{"formula": "Nb3Mo3SnSi", "sg": "R3, no. 146", "xc": "DFT (r2SCAN)", "electrons per atom (filled shells, Sn 5p)": 2.8, "band centre from the Fermi level (filled shells, Sn 5p) [eV]": -3.73, "electrons per atom (filled shells, Si 3p)": 2.8, "band centre from the Fermi level (filled shells, Si 3p) [eV]": -3.65}
{"formula": "TiCo6Al", "sg": "P4/mmm, no. 123", "xc": "DFT (r2SCAN)", "electrons per atom (filled shells, Ti 3d)": 3.0, "band centre from the Fermi level (filled shells, Ti 3d) [eV]": -2.72, "electrons per atom (filled shells, Co 3d)": 7.8, "band centre from the Fermi level (filled shells, Co 3d) [eV]": -2.65, "electrons per atom (filled shells, Al 3p)": 2.6, "band centre from the Fermi level (filled shells, Al 3p) [eV]": -4.43}